First-principles data

* Ba4As (Pm-3m): HSE06 K_0 17 GPa